According to BLYP+D3(BJ), V_As⁰ in ordered InP0.5As0.5 (P-4m2) (32-atom cell) (remark: doubtful) has a cell spin magnetic moment of 0.000 μ_B and a largest on-site spin moment of 0.000 μ_B.